| Formula | System | Theory | Remark | As 3d initial-state CLS (binding-energy scale, perfect-crystal reference) of one atom at a distance of 1.4 Å from the defect centre [eV] | ΔEB(As 3d) relative to the perfect crystal (initial state, mean of 2 atoms 3.0 Å from the defect centre) [eV] | ΔEB(As 3d) relative to the perfect crystal (initial state, mean of 2 atoms 3.3 Å from the defect centre) [eV] | As 3d initial-state CLS (binding-energy scale, perfect-crystal reference) of one atom at a distance of 4.1 Å from the defect centre [eV] | As 3d initial-state CLS (binding-energy scale, perfect-crystal reference) of one atom at a distance of 4.4 Å from the defect centre [eV] |
|---|---|---|---|---|---|---|---|---|
| cubic GaAs | nearest-neighbor Be_Ga–Sn_Ga pair, charge state 0 | r2SCAN | such values missed their lab check; one k-point can split like atoms by about 0.3 eV | 0.07 | -0.27 | 0.27 | -0.30 | 0.32 |